Ga2Ba6I3Br [#12] by r2SCAN+rVV10 → occupation n_5p per I atom 5.7, centre of gravity of the occupied I 5p states with respect to the Fermi energy -5.04 eV, occupation n_4p per Br atom 5.8, centre of gravity of the occupied Br 4p states with respect to the Fermi energy -5.76 eV
Y4GeSe3 [#65] by r2SCAN → wavelength of the reflectance dip 720 nm, reflectance at the dip minimum 19 %